Calculated properties

PBEsol gives Si: the Si(001) surface with 4 O added, structure 8f2df3 an E − E_start of -2.59 eV.